r²SCAN predicts that Nb2MoRu (P4/mmm) has a volume of 16 Å³/atom. PBEsol gives GaAl3N4 (P-4m2) a volume of 11 Å³/atom.